Calculated properties

We ran r2SCAN+rVV10 on Pd4 on θ-TaN(0001) terminated by a full NH layer in place of the next N (lowest total energy among the structures sampled, no cluster-surface reaction) (remark: this method missed its lab check; rests on an intact structure that is metastable against reacting with the surface; the program warned about an electronic state; the slab's magnetism may be an artefact; an idealized termination) and found that its energy cost of dividing into two surface-bound clusters with 2 and 2 atoms is 2.82 eV.

We ran r²SCAN on an O atom (bonded to 2 Ga and 1 Zn; 3.54 Å from the defect) at interstitial H (charge +1; as a hydroxyl; nearest metals Ga at 2.5 Å, In at 2.6 Å, In at 2.8 Å, In at 2.8 Å and In at 3.1 Å) in amorphous indium gallium zinc oxide with an atomic ratio of In:Ga:Zn = 2:3:1 (remark: such values missed their lab check; a learned potential made the glass) and found that its C_Q(¹⁷O) is -4.25 MHz and its EFG tensor asymmetry is 0.86.

When the metal atom (of those within 4 Å) whose 1s level changes most at an O vacancy (charge +2) in amorphous In-Ga-Zn oxide (In:Ga:Zn = 1:1:4) is calculated with LAK on r2SCAN geometries (remark: such values missed their lab check, which had only other elements; a learned potential made the glass; some sites include a lasting rearrangement of the glass), the mean magnitude of the ¹¹⁵In quadrupolar coupling constant C_Q over 6 sites where that atom is In is 269 MHz, the lower end of the range of ¹¹⁵In C_Q magnitudes at 6 indium sites is 185 MHz, the ¹¹⁵In C_Q magnitude (max. of 6 In sites) is 328 MHz and the 1σ spread in the magnitude of C_Q(¹¹⁵In) across 6 In sites is 61 MHz.

When the band of the torsion of CH3 bonded to C (mixed with the rock of CH3 bonded to C; skeletal bend at Ru bonded to six C and N; one mode per cell) at the reacting site after the step Ru(dmbd)(CO)3 → Ru(dmbd)(CO)2* + CO (dmbd = 2,3-dimethylbutadiene) on β-Si3N4(0001) surface terminated with 6.0 NH2 and 6.0 NH per nm² (1.5 nm² supercell) is calculated with GGA-PBEsol (remark: such values missed their lab check in r2SCAN+rVV10; the product may have lower forms), the harmonic frequency ω is 307 1/cm.

When the (Si_{Zr}–Nb_{Zr}) defect complex in monoclinic ZrO2 (charge -1, spin 1, about C1 symmetry, nucleus: O with 3 Zr at 2.13 to 2.25 Å and 1 Nb at 2.21 Å, 2.21 Å from the atom with the most spin) is calculated with r2SCAN on HSE06 geometries (remark: in a test radical the isotropic part was over 25% off the all-electron value), the ¹⁷O hyperfine coupling (Axx + Ayy + Azz)/3 is -0.82 MHz and the axial component of the ¹⁷O hyperfine tensor, (A∥ − A_iso)/2 is 1.36 MHz.

We ran r2SCAN+rVV10//rev-vdW-DF2 on the reaction WCl5* + Si(CH3)3* → WCl4* + SiCl(CH3)3* on W(110) (remark: the same calculation in rev-vdW-DF2 missed its lab check; only an estimate, as no saddle converged) and found that its ETS − EIS, with the reactants adsorbed separately as the initial state is 2.83 eV.

We ran r2SCAN+rVV10 on a neutral Si atom on In's site in clean (110) surface of InP (surface cell area 1.47 nm²) and found that its top-layer Si Bader charge is 1.45 e, its Bader charge of Si in the second atomic layer is 1.97 e, its q_Bader(Si), third atomic layer is 1.92 e, its net Bader charge of the silicon atom in the fourth atomic layer is 1.95 e and its Bader charge of Si in the sixth atomic layer is 1.66 e.

We ran r2SCAN+rVV10 on SiHMe3 adsorbed on fluorinated wurtzite ZnO(10-10), with 11.9 F per nm² (coverage 0.75 per nm², intact) (remark: the surface is metastable, as it has a lower form) and found that its Bader charge on the adsorbate (net, positive for electron loss) is 0.13 e and its VL shift upon adsorption is -0.61 eV.

We ran r²SCAN on an O atom (bonded to 3 Ga; 3.88 Å from the defect) at an O vacancy (charge 0; the missing O was bonded to 3 Ga; nearest metals Ga at 1.7 Å, Ga at 2.2 Å, Ga at 2.2 Å, Ga at 3.4 Å and Ga at 3.5 Å) in In-Ga-O in the amorphous phase (In:Ga at. ratio 1:5) (remark: such values missed their lab check; a learned potential made the glass; includes a lasting rearrangement of the glass) and found that its C_Q(¹⁷O) is 5.71 MHz and its EFG tensor asymmetry is 0.43.

When a Ga atom (bonded to 4 O; 3.37 Å from the defect) at an O vacancy holding one H (charge +1; as H on metal; the missing O was bonded to 3 In and 1 Zn; nearest metals In at 2.0 Å, Zn at 2.0 Å, In at 2.3 Å, In at 2.4 Å and Ga at 3.2 Å) in amorphous indium gallium zinc oxide with an atomic ratio of In:Ga:Zn = 2:1:1 is calculated with r²SCAN (remark: such values missed their lab check; a learned potential made the glass), the nuclear quadrupole coupling constant C_Q of ⁷¹Ga is 17.8 MHz and the EFG tensor asymmetry is 0.20.

We ran HSE on Cr on Ti's site in rutile TiO2 (P42/mnm) (charge -1, spin 3/2, about D2h symmetry, nucleus: Ti with 6 O at 1.89 to 2.00 Å, 2.91 Å from the atom with the most spin, mean of 2 alike) (remark: hardly checked against measurements for such a metal) and found that its ⁴⁷Ti isotropic hyperfine coupling constant is -1.14 MHz and its ⁴⁷Ti anisotropic hyperfine coupling b (A∥ = a + 2b) is -0.14 MHz.

We ran RPBE//rev-vdW-DF2 on H loss from AlH(CH3)2* to give Al(CH3)2* and H* on the Al-terminated (110) facet of Al3Ta already carrying 7.2 Br adatoms per nm² (1.4 nm² surface supercell) (remark: the layer has a lower arrangement that the search missed; the barrier may be too high, as the path starts above the reactants' lowest state; the saddle has no imaginary mode on a rigid slab; the surface itself rearranges; counts from the reactant's rearranged layer; the top may be too high, as its layer is in a higher form than the reactant's; may include a further rebuilding of the surface; it binds differently on the clean surface) and found that its ETS(covered) − ETS(clean), both relative to the gas phase is 1.74 eV.

When In interstitial in a-LaAlO3 (charge state +3, EF at midgap, averaged over the lowest-energy site of each cell) is calculated with HSE06 on r2SCAN geometries (remark: not checked against measurements; a learned potential made the glass), the solution energy referenced to the isolated In atom is -1.67 eV.

We ran r²SCAN on the (V_{N}–Ca_{Ga}) defect complex in GaN (charge +2, atom: Ga with 3 N at 1.86 to 1.87 Å, 2.4 Å from the defect) (remark: the vacancy's electrons may be shared out unevenly) and found that its ground-state q_Bader(Ga) is 1.43 e and its Bader charge difference Δq of Ga (defective minus pristine crystal) is -0.18 e.

When the P-on-Se substitutional defect in suspended monolayer 2H-WSe2 subjected to 4% equibiaxial tension is calculated with dielectric-dependent range-separated hybrid r2SCAN (remark: a charge is only barely stable), the q_max (stable charge states) is 1 e and the lowest stable charge state is -1 e.

When the gas-phase ion-pair formation e⁻ + SiF3(NEt2) → SiF2(NEt2)⁺ + F⁻ + e⁻ is calculated with CCSD(T)//ωB97X-D3(BJ) (remark: not checked against measurements), the thermochemical threshold at 0 K is 10.60 eV.